{"compound": "LaRuGa2", "space_group": "P21/m", "method": "DFT-r2SCAN", "imaginary part of the interband dielectric function at 3 eV": 15, "imaginary part of the interband dielectric function at 5 eV": 9.9}
{"compound": "Mo2Ru5AlB2", "space_group": "P4/mbm", "method": "DFT-r2SCAN", "imaginary part of the interband dielectric function at 0.5 eV": 47, "imaginary part of the interband dielectric function at 0.75 eV": 25, "imaginary part of the interband dielectric function at 1 eV": 27, "imaginary part of the interband dielectric function at 1.25 eV": 34, "imaginary part of the interband dielectric function at 1.5 eV": 41, "imaginary part of the interband dielectric function at 2 eV": 33}
{"compound": "Hf5ZrIn6", "space_group": "Cmmm", "method": "DFT-r2SCAN", "imaginary part of the interband dielectric function at 3 eV": 16, "imaginary part of the interband dielectric function at 5 eV": 12}
{"compound": "Hf5In3P", "space_group": "P63/mcm", "method": "DFT-r2SCAN", "imaginary part of the interband dielectric function at 3 eV": 12, "imaginary part of the interband dielectric function at 5 eV": 10}
{"compound": "BaSc2Pt2", "space_group": "I4/mmm", "method": "DFT-r2SCAN", "imaginary part of the interband dielectric function at 3 eV": 6.5, "imaginary part of the interband dielectric function at 5 eV": 8.7}
{"compound": "Ba2NiCuSb2", "space_group": "P-6m2", "method": "r2SCAN+rVV10", "imaginary part of the interband dielectric function at 3 eV": 6.7, "imaginary part of the interband dielectric function at 5 eV": 6.8}
{"compound": "CoPd2Ag", "space_group": "P4/mmm", "method": "DFT-r2SCAN", "imaginary part of the interband dielectric function at 3 eV": 9.6, "imaginary part of the interband dielectric function at 5 eV": 4.7}
{"compound": "ScPd5Ge", "space_group": "P4/mmm", "method": "DFT-r2SCAN", "imaginary part of the interband dielectric function at 3 eV": 14, "imaginary part of the interband dielectric function at 5 eV": 9.0}
{"compound": "Nb6ZnIn", "space_group": "Cmmm", "method": "DFT-r2SCAN", "imaginary part of the interband dielectric function at 3 eV": 21, "imaginary part of the interband dielectric function at 5 eV": 8.5}
{"compound": "RhPdAl", "space_group": "I4mm", "method": "DFT-r2SCAN", "imaginary part of the interband dielectric function at 3 eV": 9.3, "imaginary part of the interband dielectric function at 5 eV": 5.6}
{"compound": "ZrCo5B2", "space_group": "Immm", "method": "DFT-r2SCAN", "imaginary part of the interband dielectric function at 0.5 eV": 92, "imaginary part of the interband dielectric function at 0.75 eV": 70, "imaginary part of the interband dielectric function at 1 eV": 51, "imaginary part of the interband dielectric function at 1.25 eV": 35, "imaginary part of the interband dielectric function at 1.5 eV": 27, "imaginary part of the interband dielectric function at 2 eV": 25}
{"compound": "Zr2CoAl3", "space_group": "R-3m", "method": "DFT-r2SCAN", "imaginary part of the interband dielectric function at 0.5 eV": 63, "imaginary part of the interband dielectric function at 0.75 eV": 46, "imaginary part of the interband dielectric function at 1 eV": 41, "imaginary part of the interband dielectric function at 1.25 eV": 33, "imaginary part of the interband dielectric function at 1.5 eV": 26, "imaginary part of the interband dielectric function at 2 eV": 19}
{"compound": "MgNiSn3", "space_group": "Cmmm", "method": "DFT-r2SCAN", "imaginary part of the interband dielectric function at 3 eV": 17, "imaginary part of the interband dielectric function at 5 eV": 5.5}
{"compound": "MgCuZn11", "space_group": "C2/m", "method": "DFT-r2SCAN", "imaginary part of the interband dielectric function at 0.5 eV": 164, "imaginary part of the interband dielectric function at 0.75 eV": 101, "imaginary part of the interband dielectric function at 1 eV": 56, "imaginary part of the interband dielectric function at 1.25 eV": 41, "imaginary part of the interband dielectric function at 1.5 eV": 35, "imaginary part of the interband dielectric function at 2 eV": 26}
{"compound": "YPd2Sn", "space_group": "P21/m", "method": "DFT-r2SCAN", "imaginary part of the interband dielectric function at 3 eV": 7.6, "imaginary part of the interband dielectric function at 5 eV": 9.4}
{"compound": "Sr3Cu2Ga4", "space_group": "C2/m", "method": "DFT-r2SCAN", "imaginary part of the interband dielectric function at 0.5 eV": 63, "imaginary part of the interband dielectric function at 0.75 eV": 45, "imaginary part of the interband dielectric function at 1 eV": 37, "imaginary part of the interband dielectric function at 1.25 eV": 22, "imaginary part of the interband dielectric function at 1.5 eV": 22, "imaginary part of the interband dielectric function at 2 eV": 13}
{"compound": "CaZn12", "space_group": "I4/mmm", "method": "DFT-r2SCAN", "imaginary part of the interband dielectric function at 3 eV": 13, "imaginary part of the interband dielectric function at 5 eV": 3.5}
{"compound": "CrIr8", "space_group": "I4/mmm", "method": "DFT-r2SCAN", "imaginary part of the interband dielectric function at 0.5 eV": 146, "imaginary part of the interband dielectric function at 0.75 eV": 80, "imaginary part of the interband dielectric function at 1 eV": 58, "imaginary part of the interband dielectric function at 1.25 eV": 44, "imaginary part of the interband dielectric function at 1.5 eV": 38, "imaginary part of the interband dielectric function at 2 eV": 43}
{"compound": "AgGaAl14", "space_group": "Amm2", "method": "DFT-r2SCAN", "imaginary part of the interband dielectric function at 0.5 eV": 286, "imaginary part of the interband dielectric function at 0.75 eV": 181, "imaginary part of the interband dielectric function at 1 eV": 98, "imaginary part of the interband dielectric function at 1.25 eV": 70, "imaginary part of the interband dielectric function at 1.5 eV": 52, "imaginary part of the interband dielectric function at 2 eV": 24}
{"compound": "Ca4IrZn", "space_group": "C2/c", "method": "DFT-r2SCAN", "imaginary part of the interband dielectric function at 3 eV": 4.8, "imaginary part of the interband dielectric function at 5 eV": 3.8}
{"compound": "Ca6Mg2Rh", "space_group": "Fm-3m", "method": "DFT-r2SCAN", "imaginary part of the interband dielectric function at 0.5 eV": 81, "imaginary part of the interband dielectric function at 0.75 eV": 52, "imaginary part of the interband dielectric function at 1 eV": 20, "imaginary part of the interband dielectric function at 1.25 eV": 14, "imaginary part of the interband dielectric function at 1.5 eV": 8.3, "imaginary part of the interband dielectric function at 2 eV": 4.8}
{"compound": "YAg2Ga", "space_group": "P63/mmc", "method": "DFT-r2SCAN", "imaginary part of the interband dielectric function at 3 eV": 12, "imaginary part of the interband dielectric function at 5 eV": 7.0}
{"compound": "Cu6AuSn", "space_group": "P-6m2", "method": "DFT-r2SCAN", "imaginary part of the interband dielectric function at 0.5 eV": 114, "imaginary part of the interband dielectric function at 0.75 eV": 71, "imaginary part of the interband dielectric function at 1 eV": 57, "imaginary part of the interband dielectric function at 1.25 eV": 35, "imaginary part of the interband dielectric function at 1.5 eV": 17, "imaginary part of the interband dielectric function at 2 eV": 8.5}
{"compound": "HfNb4Mn5", "space_group": "P4/mmm", "method": "DFT-r2SCAN", "imaginary part of the interband dielectric function at 3 eV": 28, "imaginary part of the interband dielectric function at 5 eV": 14}